compound, system, functional, remark, result
low-density a-InGaZnO4 model with ρ = 4.75 g·cm⁻³, "O atom (neighbours Zn at 1.82 Å (which has 3 O), In at 2.10 Å (5 O), In at 2.23 Å (5 O); 3.91 Å from the defect) at an O vacancy (charge 0; the missing O was bonded to 3 In and 1 Ga; nearest metals In at 2.0 Å, Ga at 2.0 Å, In at 2.2 Å, In at 2.5 Å and Zn at 3.5 Å)", LAK ΔSCF on r²SCAN geometries, not checked against measurements; a learned potential made the glass, O 1s core-level binding energy shift relative to the O average in the defect-free film -1.04 eV
zinc-blende Ge0.5Si0.5, F on the Ge site, r²SCAN, -, "N_unpaired (q = +1) 0.0; N_unpaired (q = 0) 1; N_unpaired (q = -1) 0.0; F site-projected magnetic moment inside the PAW augmentation sphere, defect charge 0 0.03 Bohr magnetons"
clean (110) facet of Mo, "reaction MoCl5 → MoCl4* + Cl* at a full inhibitor layer of aniline (bound by aniline → C6H6N* + ½ H2; 2.6 per nm²), A = 1.54 nm², P = 10 Pa", transition-state theory on optB88-vdW//r²SCAN+rVV10, "not checked against measurements; each molecule is taken to wait as the bound ion; from a constrained structure, not a true saddle; the adsorbed precursor is ionized, so this holds only at about one per cell; the inhibitors move aside, over an unknown barrier; the top may be a constrained point on the way into the layer; with estimated vibrations", "log10 of the first-order rate constant for reaction of the adsorbed species, in s⁻¹, at 400 °C -3.1"
zinc-blende InP, "diffusion of interstitial Cl, path: the lowest for long-range travel, charge +1", r²SCAN, this method missed its lab check, "lowest principal component of the activation elastic dipole tensor, transition state minus the orientation average of the ground state (positive if the crystal expands) -1.9 eV; ΔP_2 (ΔP_1 ≤ ΔP_2 ≤ ΔP_3), principal values of the saddle-point elastic dipole minus the orientation-averaged ground-state dipole, positive = expansive 2.7 eV; largest principal value of the saddle-point elastic dipole tensor relative to the orientationally averaged ground-state dipole tensor (positive for lattice expansion) 3.4 eV"